Calculated properties

Task: estimate the non-spin-polarized r2SCAN+rVV10//rev-vdW-DF2 in VASP result for PF₃(ads) → PF₂(ads) + F(ads) on the Rh(211) surface (remark: the same calculation in rev-vdW-DF2 missed its lab check; these minima needn't be the lowest).
Answer: activation barrier of the forward step, referenced to the local minimum just before the saddle point 0.245 eV and barrier of the reverse reaction from the nearest minimum on the product side of the transition state 0.661 eV

Task: estimate the non-spin-polarized r2SCAN+rVV10//rev-vdW-DF2 in VASP result for the reaction CNH2* → NH2* + C* on Ru(0001) (remark: the same calculation in rev-vdW-DF2 missed its lab check; these minima needn't be the lowest).
Answer: activation barrier of the forward step, referenced to the local minimum just before the saddle point 1.431 eV and barrier of the reverse reaction from the nearest minimum on the product side of the transition state 1.537 eV